Simulation summary

compound; symmetry; case; method; remark; result
Ho3RuC4; Immm, No. 71; -; DFT-r2SCAN; 4f moments left out; magnetization M 0.00 μ_B/atom
Cu5MgO8; I-4m2, No. 119; -; r2SCAN+U; -; magnetization M 0.00 μ_B/atom
Fe4Ge; I4/m; (310) surface; DFT-r2SCAN; -; specific surface energy 2.00 J/m^2
ordered Mg0.2Zn0.8S; P3m1, No. 156; -; r2SCAN with independent particles and HSE06's gap; -; "Abbe no. 20.6; difference in optical absorption threshold between polarizations 0.10 eV; independent-particle electronic dielectric constant 4.91; theoretical maximum solar cell efficiency for a film 500 nm thick 1.2 %; absorption coefficient at 589 nm 0.00 per μm"
SrIrGe3; I4mm, No. 107; -; DFT-r2SCAN; -; compression modulus 95 GPa
WS2 (tungsten(IV) sulfide); P63/mmc, No. 194; -; a fit to the RPA's screening (on r2SCAN's bands); -; screening parameter 1.42 Å⁻¹
Zn2VO4; Imma, No. 74; -; DFT-r2SCAN; -; "rigidity modulus 61 GPa; elastic modulus 166 GPa"
AgCdAlTe3; Cm, No. 8; -; DD-RSH-CAM with spin-orbit coupling; -; calculated lowest direct band-to-band transition energy minus band gap in DD-RSH-CAM 0.00 eV
MnPt (platinum manganese); P4/mmm, No. 123; -; DFT-r2SCAN; -; "width of the photon-energy interval showing hyperbolic behaviour 0.00 eV; C* value in CIELAB colour space 2; lightness L* 85; red–green coordinate a* -1; CIE 1976 colour parameter b* 1; lowest of the three principal plasma energies 2.63 eV"
ordered Mg0.25Zn0.75Te; P-43m, No. 215; (100) surface; r2SCAN+rVV10; -; specific surface energy 0.51 J/m^2
HfGeVO6; P2/c; -; r2SCAN+U; -; cell volume per atom 10.0 Å3/atom
Y3BCl3; I4132; -; r2SCAN+rVV10; -; calculated E_gap 0.00 eV